DFT results

Task: estimate the SevenNet-0 (machine-learned potential) result for Ru3CuNi2Pt2 (I4mm, No. 107).
Answer: V/N 13 Å^3/atom

Q: What does r2SCAN meta-GGA give for PbCd2ZnSe4 (Cm) (-0.8% biaxial strain in the (010) plane)?
A: The V/N is 29 Å^3/atom.

Q: What does r2SCAN meta-GGA give for Mo4V3 (I4/mmm, No. 139) ((110)-plane biaxial strain: -1.5%)?
A: The V/N is 14 Å^3/atom.

Q: What does DFT (PBEsol) give for Al4Ni (P3121, No. 152)?
A: The V/N is 16 Å^3/atom.